First-principles data

1. Y2NbRu3 [Cmmm]: isotropic Eliashberg theory in PBEsol superconducting critical temperature Tc from the isotropic Eliashberg equations 0.0 K
2. rhombohedral InRbO2 [R-3m, rhombohedral]: r2SCAN+rVV10 total magnetic moment per atom 0.00 μ_B/atom
3. orthorhombic Hg2AgAsBr2 [Pna2_1, orthorhombic]: DFT-r2SCAN density ρ 6.90 g cm⁻³, formation energy with respect to competing phases 19 meV per atom, energy of cohesion 1.90 eV/atom
4. rhombohedral GeF3 [R-3, rhombohedral]: DFT-r2SCAN density ρ 3.96 g cm⁻³, formation energy with respect to competing phases 14 meV per atom, energy of cohesion 4.05 eV/atom